First-principles data

crystal  symmetry  system  theory  remark  result
pristine RuAl(110)  -  ordered monolayer of the alcohol C10H5F17O (R-OH → RO* + ½ H2, R = 1H,1H,2H,2H-perfluorodecyl), coverage 2.66 molecules nm⁻², 1 per surface cell  optB88-vdW on rev-vdW-DF2 geometries  this kind of calculation missed its lab check; r2SCAN+rVV10's magnetism here may be an artefact; such changes were mostly too negative; noisy by about 0.05 eV  coating-induced work function change 0.27 eV
ligand redistribution IrH3F3(g) + SiH4(g) → IrH4F2(g) + SiH3F(g)  -  -  PBE0-D3(BJ)//ωB97X-D3(BJ)  not checked against measurements; a species has a lower, rearranged form; strong spin-orbit coupling is left out; a species is a high-lying quartet, not what would really form  molar reaction enthalpy Δ_rH at T = 298 K -127.2 kJ mol⁻¹
RuCl2(CO)3 adsorbed on the Ru(0001) surface precovered with 3.9 × 10^14 Cl atoms/cm²  -  1.02 nm² surface supercell  optB88-vdW//rev-vdW-DF2  the same calculation in rev-vdW-DF2 missed its lab check on clean surfaces; the layer rearranges into a higher form than its reference, and a lower one may exist; an adsorbed state may be short-lived; it may split as it lands  change in E_ads with respect to the pristine surface (positive = less strongly bound) 0.74 eV
germanium monovacancy near the interface of Al2O3 with the (001) face of germanium  -  depth 3.3 Å into Ge measured from interface 1, the upper Ge(001) face facing Al2O3, site bonded to 4 Ge, Fermi energy at the Ge VBM, μ_Ge referenced to Ge  hybrid DFT (HSE06)  one site in one model; not converged with the cell's size; not checked against measurements  ΔH_f (q = -2) 2.69 eV; ΔH_f (q = -3) 3.41 eV; ΔH_f (q = -4) 4.40 eV
NiAl  Pm-3m  Re migration by the vacancy mechanism, on Al's site, paired with a vacancy of Al  optB86b-vdW on r2SCAN geometries  not checked against measurements; an upper bound; activation energies built on it missed their lab check  migration barrier in all three dimensions 2.03 eV; highest transition-state energy among the impurity hops, referenced to the ground-state impurity–vacancy complex 1.56 eV
uncovered (100) face of Si0.5Ge0.5, reconstructed into asymmetric dimers with primitive (2×2) periodicity  -  F atom (bonded to Si of the surface; F-surface Si 1.61 Å) of reacted ClF3 (split into Cl (on Ge) and 3 × F (on Si)), surface coverage 0.82 nm⁻²  HSE06 ΔSCF on r2SCAN+rVV10 geometries  one random arrangement of the alloy; other products may be lower  BE(F 1s) relative to E_vac of the surface prior to adsorption (single-line experimental calibration) 689.72 eV
amorphous In-Ga-O with In:Ga = 1:5  -  O atom (of a hydroxyl; neighbours Ga at 1.87 Å (which has 5 O), In at 2.19 Å (6 O); H at 1.040 Å; 1.04 Å from the defect) at interstitial H (charge +1; as a hydroxyl; nearest metals Ga at 2.3 Å, Ga at 2.5 Å, In at 2.5 Å, Ga at 2.6 Å and Ga at 3.0 Å)  r2SCAN with half a core hole  such values missed their lab check; a learned potential made the glass  ΔE_onset (O K-edge XAS, relative to the same atom without the defect) 0.58 eV; shift of the intensity-weighted mean energy of the O K-edge absorption vs. the same atom with the defect absent 1.35 eV
aqueous reaction of the HF2⁻ ion with Sc(OH)2(H2O)–OSi(OH)3 (a molecular model of scandium silicate) to cleave the Sc–O linkage  -  3 additional explicit waters, etchant concentration 1 mol/L, via initial coordination of the entering group to the metal  r2SCAN-D4/SMD//B3LYP-D4  this method missed its lab check; the change with temperature is unreliable; the metal has fewer neighbors than in many solids, so may react far more easily than its film; the metal may hold too few waters; ωB97M-V's barriers on metals are below measured ones; forms with a further bridge, which can be much lower, were left out  decadic logarithm of the Eyring–Polanyi rate per bond in s⁻¹ at 80 °C with etchant at 1 mol dm⁻³ 6.9
α-cristobalite SiO2(101) slab bearing 4.9 single silanols (≡Si-OH) per square nanometer of surface  -  band of the O-H stretch of weakly hydrogen-bonded OH bonded to Al and Si (one mode per cell) at the reacting site after the step O-SiMe3* + AlMe2(OiPr) → O-AlMe(OiPr)* + SiMe4 (earlier: SiMe3(NMe2) binds at O-H and loses NMe2 as HNMe2), 1.6 nm² supercell  r2SCAN+rVV10  such values missed their lab check in r2SCAN+rVV10; the product may have lower forms  harmonic normal-mode frequency 3614 cm-1; harmonic vibrational frequency upon H-to-D isotopic substitution 2631 cm-1
monoclinic zirconium oxide  P2_1/c, monoclinic  Tc-on-Zr substitution (Tc_Zr), charge -1, spin 1, about C1 symmetry, nucleus: O with 3 Zr at 2.13 to 2.25 Å and 1 Tc at 2.22 Å, 2.22 Å from the atom with the most spin  r2SCAN on HSE06 geometries  in a test radical the isotropic part was over 25% off the all-electron value  isotropic ¹⁷O HFCC -7.19 MHz; anisotropic part b of the ¹⁷O hyperfine interaction (A∥ = a_iso + 2b) -2.07 MHz
hydroxylated monoclinic HfO2(-111), with 2.3 terminal OH and 2.3 bridging OH per nm²  -  C atom (in C4H13HfN2; bonded to 3 H and N; one of 4 alike) of the adsorbed product of the step O-Hf(NMe2)3* → O-HfH(NMe2)2* + MeN=CH2 (earlier: Hf(NMe2)4 binds at O-H and loses NMe2 as HNMe2), coverage 0.76 per nm²  r2SCAN ΔSCF on r2SCAN+rVV10 geometries  not checked against measurements; the product may have lower forms  core-level shift of C 1s, referenced to C bonded to 3 H and N in isolated Hf(NMe2)4, mean of 8 such atoms -0.27 eV; initial-state C 1s binding energy shift vs. C bonded to 3 H and N in gas-phase Hf(NMe2)4, mean of 8 such atoms 0.45 eV; C 1s core-level shift, final-state (screening) term, referenced to the average over 8 C bound to 3 H and N in gaseous TDMAH -0.72 eV
wurtzite AlN  P63mc  B on Al's site next to Li on Al's site, charge -1, C1 symmetry, local vibrational mode: the only one found about its light atoms, mostly of atoms other than the defect's B and Li, in a phonon gap  DFT (r2SCAN)  further local modes may be missing  squared amplitude of the normalised mass-weighted eigenvector on one N atom at a distance of 1.95 Å from the defect Li 0.03
Si(001)-(2×1) surface terminated with hydrogen except at the reaction site  -  band of the wag of BH2 bonded to two Si (one mode per cell) at the reacting site after the step BH3(g) → BH2* + H* (at neighbouring atoms of two dimers in one row (bare Si and bare Si)), 2.4 nm² supercell  DFT-PBEsol  the product may have lower forms  harmonic normal-mode frequency 753 cm-1
hydroxylated bixbyite In2O3(111), with 3.4 bridging OH per nm²  -  reaction O-InMe2* + O3 → O-InMe(OOOMe)* (oxidant's insertion; following O-H* + InMe3 → O-InMe2* + CH4; the grafted In is bonded to one O and one OH of the surface), 1.78 nm² cell  r2SCAN+rVV10  the saddle may be that of another motion  Bader charge of reacting In (TS) 1.65 e; Bader charge of reacting C (TS) -0.11 e
a-InGaZnO4 terminated by OH at an areal density of 6.9 nm⁻²  -  band of the Ga-O stretch of OH bonded to Ga (one mode per cell) at the reacting site after the step O-H* + O-AlCl2* → (O)2AlCl* + HCl (earlier: AlCl3 monomer binds at O-H and loses Cl as HCl), 1.2 nm² supercell  r2SCAN+rVV10  such values missed their lab check in r2SCAN+rVV10; one small patch, and a learned potential made the glass; other bonds also changed, which the equation doesn't show; the product may have lower forms  harmonic normal-mode frequency 681 cm-1; harmonic vibrational frequency upon H-to-D isotopic substitution 681 cm-1
tetragonal strontium titanium oxide  I4/mcm, tetragonal  Cr-on-Ti substitution (Cr_Ti), charge +1, spin 1/2, about C1 symmetry, nucleus: O with 1 Cr at 1.78 Å, 1 Ti at 2.13 Å and 3 Sr at 2.70 to 2.80 Å, 1.78 Å from the atom with the most spin, mean of 2 alike  r2SCAN on HSE06 geometries  some of the distortion may be the host's own; in a test radical the isotropic part was over 25% off the all-electron value  isotropic ¹⁷O HFCC -6.37 MHz; anisotropic part b of the ¹⁷O hyperfine interaction (A∥ = a_iso + 2b) -12.8 MHz